Simulation summary

- gaseous Mo(CO)3(CNMe)⁺, doublet, cation of: tricarbonyl(methyl isocyanide)molybdenum: ωB97X-D3(BJ) zero-point energy 1.975 eV
- gaseous AlCl2(NSi2H6), name: dichloro(disilylamido)aluminium: ωB97X-D3(BJ) zero-point energy 1.679 eV
- gaseous GaMe2Cl, name: chlorodimethylgallium: ωB97X-D3(BJ) zero-point energy 1.993 eV
- gaseous WCl2(OH)⁺, triplet, cation of: dichloro(hydroxo)tungsten: ωB97X-D3(BJ) (remark: a ground state's spin is unsure) zero-point energy 0.413 eV, lowest harmonic vibrational frequency 57 cm^-1, highest harmonic vibrational frequency 3817 cm^-1
- gaseous InMe2(OH)⁺, doublet, cation of: hydroxodimethylindium: ωB97X-D3(BJ) zero-point energy 2.250 eV
- gaseous CoMe(CO)3⁺, doublet, cation of: tricarbonyl(methyl)cobalt: ωB97X-D3(BJ) zero-point energy 1.671 eV
- gaseous SiH(NEt2)2⁺, singlet, cation of: bis(diethylamido)hydridosilicon: ωB97X-D3(BJ) zero-point energy 7.957 eV
- gaseous Ir(CO)(PH3), name: carbonyl(phosphine)iridium: ωB97X-D3(BJ) zero-point energy 0.974 eV, lowest harmonic vibrational frequency 5 cm^-1, highest harmonic vibrational frequency 2501 cm^-1
- gaseous NiPr2⁻, singlet, anion of: diisopropylaminyl radical: ωB97X-D3(BJ) zero-point energy 5.147 eV
- gaseous Hf(NH2), name: amidohafnium: ωB97X-D3(BJ) zero-point energy 0.630 eV
- gaseous SeO, name: selenium monoxide: ωB97X-D3(BJ) zero-point energy 0.062 eV, ω$_{e}$ 999 cm^-1
- gaseous SiH4⁺, doublet, rearranged, cation of: silane: ωB97X-D3(BJ) zero-point energy 0.789 eV, lowest harmonic vibrational frequency 277 cm^-1, highest harmonic vibrational frequency 3786 cm^-1
- gaseous RuMe4⁺, doublet, cation of: tetramethylruthenium: ωB97X-D3(BJ) zero-point energy 3.903 eV
- gaseous P(iPr)Cl2⁺, doublet, cation of: dichloro(isopropyl)phosphine: ωB97X-D3(BJ) zero-point energy 2.693 eV
- gaseous GaCl3(NCMe)⁻, doublet, in loosely held pieces, anion of: (acetonitrile)trichlorogallium: ωB97X-D3(BJ) zero-point energy 1.350 eV
- gaseous SnF4(OH2)⁺, doublet, in loosely held pieces, cation of: aquatetrafluorotin: ωB97X-D3(BJ) (remark: DFT may falsely share the charge between the ion's pieces) zero-point energy 0.743 eV, lowest harmonic vibrational frequency 27 cm^-1, highest harmonic vibrational frequency 3577 cm^-1
- gaseous ZrBr3⁺, singlet, cation of: zirconium tribromide: ωB97X-D3(BJ) zero-point energy 0.079 eV
- gaseous Me2SO2⁻, doublet, in loosely held pieces, anion of: dimethyl sulfone: ωB97X-D3(BJ) (remark: the ion is at best metastable) zero-point energy 2.069 eV
- gaseous Mo(NtBu)(NH2)2, name: diamido(tert-butylimido)molybdenum: ωB97X-D3(BJ) (remark: a ground state's spin is unsure) zero-point energy 4.822 eV
- gaseous PdI⁻, singlet, anion of: palladium monoiodide: ωB97X-D3(BJ) zero-point energy 0.011 eV, ω$_{e}$ 179 cm^-1
- gaseous Hf(NMe2)(OMe)⁺, doublet, cation of: (dimethylamido)(methoxo)hafnium: ωB97X-D3(BJ) zero-point energy 3.396 eV
- gaseous Sb(CF3)2⁻, singlet, anion of: bis(trifluoromethyl)antimony: ωB97X-D3(BJ) zero-point energy 0.711 eV
- gaseous AsBr3, name: arsenic tribromide: ωB97X-D3(BJ) zero-point energy 0.079 eV
- gaseous Sr(allyl)⁺, singlet, cation of: (allyl)strontium: ωB97X-D3(BJ) zero-point energy 1.871 eV
- gaseous WHF⁻, quartet, anion of: fluorohydridotungsten: ωB97X-D3(BJ) (remark: a ground state's spin is unsure) zero-point energy 0.164 eV
- gaseous As2⁺, doublet, cation of: diarsenic: ωB97X-D3(BJ) zero-point energy 0.027 eV, ω$_{e}$ 442 cm^-1
- gaseous CrOBr⁻, quintet, anion of: bromooxochromium: ωB97X-D3(BJ) zero-point energy 0.076 eV
- gaseous CuCp(N2), name: (cyclopentadienyl)(dinitrogen)copper: ωB97X-D3(BJ) zero-point energy 2.496 eV
- gaseous InCl(OH)2⁻, doublet, anion of: chlorodihydroxoindium: ωB97X-D3(BJ) zero-point energy 0.705 eV, lowest harmonic vibrational frequency 94 cm^-1, highest harmonic vibrational frequency 3877 cm^-1
- gaseous Sb(vinyl)2⁺, singlet, cation of: divinylantimony: ωB97X-D3(BJ) zero-point energy 2.308 eV
- gaseous SeH(OMe), name: hydrido(methoxo)selenium: ωB97X-D3(BJ) zero-point energy 1.359 eV, lowest harmonic vibrational frequency 186 cm^-1, highest harmonic vibrational frequency 3141 cm^-1
- gaseous BuPO3H2, name: butylphosphonic acid: ωB97X-D3(BJ) zero-point energy 4.309 eV